DFT results

| formula | case | theory | remark | E(+1/0) − EV, with EV of GaN [eV] | E(0/-1) − EV, with EV of GaN [eV] |
|---|---|---|---|---|---|
| C substituting for N near the interface of Al2O3 on GaN(0001) | 1.5 Å deep in GaN, interface 1, Ga-face (0001) GaN/Al2O3 | HSE | one site in one model; a metastable level; this method missed its lab check | 0.36 | 0.77 |